{"formula": "tetragonal HfSc3Mg2", "sg": "P4/mmm", "case": "substitutional In impurity at the Mg site, 1-in-8 replacement", "xc": "GGA-PBEsol", "ΔE_sub [eV]": -1.15}